Formula & Space group & Case & Functional & Remark & Result \\
\hline
Ca3Cu2Hg2P4 & #164 & - & r2SCAN0 & doubtful & calculated smallest direct gap 1.599 eV \\
Ga5P3Se3 & #25 & - & DFT-HSE06 & - & calculated smallest direct gap 1.720 eV \\
ScAl2GaN4 & #65 & - & B1WC & - & calculated smallest direct gap 3.491 eV \\
LaMoN3 & #40 & - & DD-r2SCANH & - & calculated smallest direct gap 1.994 eV; median energy of the optical transitions 6.077 eV \\
SnPb2STe2 & #44 & - & revM06 & - & calculated smallest direct gap 1.734 eV \\
Ba2Bi2O7 & #12 & - & DFT-HSE06 & - & calculated smallest direct gap 2.840 eV \\
Zn5HgS6 & #1 & - & PBEsol+D3(BJ) & - & calculated smallest direct gap 1.492 eV \\
Ti2SSe3 & - & freestanding sheet, cell parameters taken from Sn2SSe3 & DFT-r2SCAN & doubtful: the cells may differ in a second way, such as a distortion that only some of them made, so their differences needn't come from the stated change & calculated smallest direct gap 0.678 eV \\
AsSeF & #186 & - & BLYP & doubtful: it relaxed to a cell whose proportions differ from the given one's by over 8% & calculated smallest direct gap 1.877 eV \\
MgPb3S4 & #12 & +2% biaxial strain parallel to (001), zero out-of-plane strain & DFT-HSE06 & - & calculated smallest direct gap 1.973 eV; hole mass (harmonic mean over directions) 0.264 m_e; energy relative to the unstrained cell 6.901 meV/atom; mean in-plane stress, positive in tension 2.203 GPa \\
C18H4Cl4N4S4 & #2 & under an applied pressure of 1 GPa & DD-r2SCANH & doubtful: the k-mesh, or the interpolation on it, may be too coarse & calculated smallest direct gap 2.310 eV \\
Zn5HgSe3Te3 & #156 & under an applied pressure of 1 GPa & DFT-HSE06 & - & calculated smallest direct gap 1.268 eV; median energy of the optical transitions 5.537 eV \\
Bi2LaGaO6 & R3 & - & DFT-r2SCAN & - & calculated smallest direct gap 3.405 eV \\
BeZn3S2Se2 & #160 & - & DFT-HSE06 & - & calculated smallest direct gap 3.052 eV \\
PICl6 & #113 & under an applied pressure of 8 GPa & DD-RSH-CAM & - & calculated smallest direct gap 4.858 eV; median energy of the optical transitions 10.23 eV \\
SrO2 & #15 & strained +1.5% in shear between [010] and [001] & vdW-DF-cx & - & calculated smallest direct gap 3.138 eV \\